cubic Pt (Fm-3m), large monolayer-high island on the (111) surface, 0 K equilibrium island shape from the energies of the close-packed square-microfaceted A step, the close-packed triangular-microfaceted B step and the open step parallel to [11-2], unreconstructed | RPBE on rescaled PBEsol geometries (remark: the same calculation in r2SCAN+rVV10 missed its lab check) | island shape anisotropy (largest width over smallest width): 1.15 | fraction of the island perimeter made up of A steps: 14 % | proportion of the island's edge length made up of B-type steps: 86 % | total length of open steps running along [11-2], normalised to the island perimeter: 0.0 %
cubic Rh (Fm-3m), large monolayer-high island on the (110) surface, 0 K equilibrium island shape based on [1-10]-, [1-12]- and [001]-oriented steps, unreconstructed | r2SCAN+rVV10 on rescaled PBEsol geometries (remark: this method missed its lab check; not converged with the slab's thickness or the k-mesh; run without spin, though a magnetic state lies lower; sensitive to numerical error, as the lowest step costs so little) | island shape anisotropy (largest width over smallest width): 14.88 | fraction of the island perimeter made up of steps along [1-10]: 92 % | fraction of the island perimeter made up of steps along [1-12]: 8 % | fraction of the island perimeter made up of steps along [001]: 0.0 %